Simulation summary

Calculations on the (100) surface of beta1-Cu3Al (Fm-3m) (ending in CuAl over 2 Cu) with r2SCAN yield a work function of 4.06 eV.
Calculations on the (110) surface plane of Cu2InTb2 (P4/mbm) (terminated by a half-occupied layer of In over Tb) with r2SCAN yield a work function of 3.86 eV.